Computed values

crystal & space group & method & result & measured \\
\hline
TiSmO₂N & Pc, #7 & r²SCANh & density 6.90 g/cm³ & - \\
TlScTe2 & R-3m & r²SCAN+rVV10 & density 6.73 g/cm³; cohesive energy 3.97 eV per atom & - \\
2H-VS2 & P63/mmc & r²SCAN+rVV10 & density 3.59 g/cm³; formation energy with respect to competing phases 14 meV atom⁻¹; cohesive energy 4.75 eV per atom & - \\
CrScBiO₇ & P-3, #147 & r²SCAN+rVV10 & density 4.90 g/cm³; formation energy with respect to competing phases 159 meV atom⁻¹; cohesive energy 4.99 eV per atom & - \\
Nb₃TiS₆ & Pm, #6 & r²SCAN+rVV10 & density 4.82 g/cm³; formation energy with respect to competing phases 115 meV atom⁻¹; cohesive energy 5.74 eV per atom; total density of states (TDOS) at E_F 0.47 per eV per atom & - \\
Sn₃ZrO₈ & P-42₁m, #113 & r²SCAN & density 6.47 g/cm³; formation energy with respect to competing phases 34 meV atom⁻¹; cohesive energy 5.49 eV per atom & - \\
IrBa₂O₃ & Immm, #71 & r²SCAN & density 8.17 g/cm³; formation energy with respect to competing phases 63 meV atom⁻¹; cohesive energy 5.41 eV per atom; total density of states (TDOS) at E_F 0.27 per eV per atom & - \\
KNO3 & Pmmn & r²SCAN+rVV10 & density 2.57 g/cm³; formation energy with respect to competing phases 5 meV atom⁻¹; cohesive energy 3.96 eV per atom & KNO3 (Pnma): cohesive energy 1804.1 kJ/mol (enthalpy of atomisation at 298.15 K); KNO3 (orthorhombic, Pnma): density 2.11 g/cm³ (298 K) \\
Nb₉K₄O₁₆ & Fmm2, #42 & LDA & density 5.46 g/cm³; formation energy with respect to competing phases 53 meV atom⁻¹; total density of states (TDOS) at E_F 0.25 per eV per atom & - \\
AlRu₄TiScSi & P4/mmm, #123 & r²SCAN & density 8.22 g/cm³; formation energy with respect to competing phases 33 meV atom⁻¹; cohesive energy 6.03 eV per atom; total density of states (TDOS) at E_F 0.81 per eV per atom & - \\
Li7Ag2As3 & Cc & r²SCAN & density 4.50 g/cm³; formation energy with respect to competing phases 33 meV atom⁻¹; cohesive energy 2.73 eV per atom & - \\
Bi2Ti5O4 & I4/mmm & r²SCAN & density 6.68 g/cm³; formation energy with respect to competing phases 129 meV atom⁻¹; cohesive energy 5.53 eV per atom; total density of states (TDOS) at E_F 0.46 per eV per atom & - \\
Ag2SiO3 & C2/c & r²SCAN & density 5.39 g/cm³; formation energy with respect to competing phases 18 meV atom⁻¹; cohesive energy 4.71 eV per atom & Ag2SiO3 (orthorhombic, P212121): density 6070 kg/m³ \\
AlFeSr₂O₅ & Ima2, #46 & r²SCAN+U & density 4.75 g/cm³; formation energy with respect to competing phases 3 meV atom⁻¹ & - \\
La₂OTe₂ & P2₁/c, #14 & r²SCAN & density 6.20 g/cm³; formation energy with respect to competing phases 113 meV atom⁻¹; cohesive energy 5.53 eV per atom & - \\
CsRh4Pd6Zn4As4 & I4/mmm & r²SCAN+rVV10 & density 8.94 g/cm³; formation energy with respect to competing phases 38 meV atom⁻¹; cohesive energy 4.23 eV per atom; total density of states (TDOS) at E_F 0.27 per eV per atom & - \\
AlRu₆Ti₃Ge₂ & Immm, #71 & r²SCAN & density 9.25 g/cm³; formation energy with respect to competing phases -20 meV atom⁻¹; cohesive energy 6.07 eV per atom; total density of states (TDOS) at E_F 0.42 per eV per atom & - \\
PbW₄Ta & P4/nmm, #129 & r²SCAN & density 16.77 g/cm³; cohesive energy 6.99 eV per atom; total density of states (TDOS) at E_F 0.585 per eV per atom & - \\
Ni3Ga2Al & P212121 & r²SCAN & density 7.82 g/cm³; formation energy with respect to competing phases 16 meV atom⁻¹; cohesive energy 4.35 eV per atom; total density of states (TDOS) at E_F 0.32 per eV per atom & - \\
Al4Si & I4/m & r²SCAN & density 2.94 g/cm³; formation energy with respect to competing phases 119 meV atom⁻¹; cohesive energy 3.70 eV per atom; total density of states (TDOS) at E_F 0.40 per eV per atom & - \\
Ni₇Te & I4/m, #87 & r²SCAN & density 8.66 g/cm³; formation energy with respect to competing phases 65 meV atom⁻¹; cohesive energy 4.34 eV per atom; total density of states (TDOS) at E_F 1.14 per eV per atom & - \\
TiHfN₂ & P6₃/mmc, #194 & r²SCAN & density 9.88 g/cm³; cohesive energy 7.03 eV per atom; total density of states (TDOS) at E_F 0.034 per eV per atom & - \\
Zn₄Co₁₀MgSi₅ & P4/mmm, #123 & r²SCAN & density 7.62 g/cm³; formation energy with respect to competing phases 19 meV atom⁻¹; cohesive energy 4.17 eV per atom; total density of states (TDOS) at E_F 0.25 per eV per atom & - \\
V₅S₉ & P-3m1, #164 & r²SCAN & density 3.59 g/cm³; formation energy with respect to competing phases 31 meV atom⁻¹; cohesive energy 4.66 eV per atom; total density of states (TDOS) at E_F 0.29 per eV per atom & - \\